We ran PBE on LiCuB2Si2 [#164] (at 3 GPa) and found that its lattice parameter a is 3.404 Å, its unit cell dimension c is 7.157 Å, its theoretical density is 3.429 g/cm^3, its ⟨dNN⟩ is 2.190 Å and its Cu-site bond length averaged over the 12 nearest neighbours is 2.626 Å.
We ran PBE on GeBiInTe4 [#119] (at 6 GPa) and found that its lattice parameter a is 5.945 Å, its unit cell dimension c is 11.55 Å, its theoretical density is 7.378 g/cm^3, its ⟨dNN⟩ is 2.881 Å, its smallest first-neighbour distance of indium is 2.960 Å and its distance from In to its farthest first-shell neighbor is 2.975 Å.
When Cd4SSe2Te [#6] (-2% biaxial strain in the (001) plane) is calculated with r2SCAN, the lattice parameter a is 6.990 Å, the b is 4.282 Å, the unit cell dimension c is 7.740 Å, the theoretical density is 5.500 g/cm^3, the ⟨dNN⟩ is 2.612 Å and the smallest first-neighbour distance of selenium is 2.619 Å.
We ran r2SCAN on AgCu2Al [#160] and found that its lattice parameter a is 4.250 Å, its unit cell dimension c is 20.94 Å, its theoretical density is 7.966 g/cm^3, its ⟨dNN⟩ is 2.536 Å, its smallest first-neighbour distance of copper is 2.433 Å and its distance from Cu to its farthest first-shell neighbor is 3.125 Å.